The reaction Mg-O + HF → Mg-F + H-O of one molecule with one Mg-O bond in amorphous phase of MgSiO$_3$ (at one 3.05 Å bond picked as typical, with the attacked Mg bonded to 5 O, and the leaving O to 2 Si at angles of 77° and 149° to the bond, before the molecule comes) was studied in r2SCAN+rVV10 (remark: a learned potential made the glass), where its atoms-in-molecules (AIM) charge on the Mg undergoing attack equals 1.72 e and its Bader charge of the leaving oxygen equals -1.64 e.